Computed values

Compound & Space group & Method & Result \\
\hline
CsO16P5V2 & Pc & HSE06 hybrid DFT & calculated smallest valence-to-conduction band separation at the same k-point 3.32 eV \\
MgP6Zr5 & C2/m & r2SCAN meta-GGA & mean Bader charge on magnesium atoms 1.69 e; mean Bader charge on zirconium atoms 1.79 e; mean Bader charge on phosphorus atoms -1.77 e \\